Simulation summary

With LAK on r2SCAN geometries, we obtain for an H atom (neighbours Zn at 1.80 Å (which has 4 O); nearest O at 2.31 and 2.42 Å) with the most spin in its sphere at interstitial H (charge 0; as H on metal; nearest metals Zn at 1.8 Å, Ga at 2.5 Å, Ga at 2.6 Å, Ga at 2.8 Å and Zn at 2.9 Å) in amorphous InGaZnO4 (a-InGaZnO4) (remark: a learned potential made the glass; the structure isn't a minimum in HSE06; this form is never the stable one in HSE06) a net s spin on the atom (in its PAW sphere) of 0.280 electrons.